Computed values

Crystal; System; Method; Remark; Result
CH₂C adsorbate on Al₃Ti(110), Al-terminated; -; RPBE//rev-vdW-DF2; the same calculation in rev-vdW-DF2 missed its lab check; formation energy (against CH4(g) and H2(g)) 3.01 eV
bare silicon (001) wafer surface, 2×1 reconstructed; "reaction SiCl4(g) → SiCl3* + Cl* (dissociative adsorption; the two halves go to the two atoms of one dimer) at whichever two nearby dimer atoms give the lowest path (bare Si and bare Si), 2.36 nm² supercell"; transition-state theory on HSE06-D3(BJ)//r2SCAN+rVV10; r2SCAN+rVV10 missed its lab check on barriers; "log10 of the rate of crossing the barrier in s⁻¹ (from the gas at 1 Torr, per free site, 400 °C) 3.3; log10 of the rate of crossing the barrier in s⁻¹ (from the gas at 1 Torr, per free site, 600 °C) 3.0; log10 of the rate of crossing the barrier in s⁻¹ (from the gas at 1 Torr, per free site, 800 °C) 2.8; log10 of the rate of crossing the barrier in s⁻¹ (from the gas at 1 Torr, per free site, 1000 °C) 2.7; log10 of the rate constant of crossing the barrier in s⁻¹ (from the adsorbed state, 400 °C) 9.8; log10 of the rate constant of crossing the barrier in s⁻¹ (from the adsorbed state, 600 °C) 10.3"